Calculated properties

A complex of a carbon-on-oxygen substitution and a niobium-on-hafnium substitution in monoclinic HfO₂ (charge +2, spin 1/2, on the O site with 3 Hf at a mean 2.08 Å, about C1 symmetry, nucleus: Nb with 6 O at 1.99 to 2.19 Å and 1 C at 2.02 Å, part of the defect, 2.02 Å from the atom with the most spin) was studied in DFT-HSE06 (remark: transition-metal guests' couplings missed their lab check; the orbital term is left out, and may be large), where its axial ⁹³Nb hyperfine coupling b (A∥ = a + 2b) equals -13.8 MHz.
The etch step (*O)3SiF + HF(g) → (*O)2SiF2 + *OH (HF breaking the Si-O back bond; biaxially strained by +2%) on α-cristobalite SiO2(101) with 4.9 single silanols per nm² (1.70 nm² cell) was studied in r2SCAN+rVV10, where its length of the new Si-F bond in the product equals 1.58 Å and its length of the new O-H bond in the product equals 0.96 Å.
Within r2SCAN+rVV10, one P atom on free-standing monolayer h-BN with a tetravacancy centred on a missing N (the N and its three neighbours) whose 6 edge atoms are O (remark: barely checked against measurements) is found to have a binding energy (at its deepest site, against the free atom, positive if bound) of 0.17 eV and an energy relative to an adatom on the pristine sheet (at its deepest site) of -0.04 eV.
Cu on Si's site in 3C-SiC [F-43m] (3C polytype, charge 0, spin 3/2, about Td symmetry, nucleus: Si with 4 C at 1.88 to 1.89 Å, 6.17 Å from the atom with the most spin, mean of 12 alike) was studied in DFT-HSE06 (remark: the isotropic part lacks core polarization), where its principal ²⁹Si hyperfine value (smallest in size) equals -0.02 MHz, its principal ²⁹Si hyperfine value (middle in size) equals 0.04 MHz and its principal ²⁹Si hyperfine value (largest in size) equals -0.82 MHz.
A C atom (in C2H6N; bonded to 3 H and N; one of 4 alike) of the adsorbed product of the step Ti(NMe2)3* → Ti(NMe2)2* + NMe2* (earlier: Ti(NMe2)4 dissociates at its bond to NMe2) on pristine Ru(0001) (surface coverage 0.99 nm⁻²) was studied in RPBE ΔSCF on r2SCAN+rVV10 geometries (remark: not checked against measurements; the product may have lower forms), where its core-level C 1s binding-energy shift (relative to C bonded to 3 H and N in gaseous Ti(NMe2)4, a mean over 8 such atoms, after adding the adsorbate-free surface's work function) equals -0.55 eV.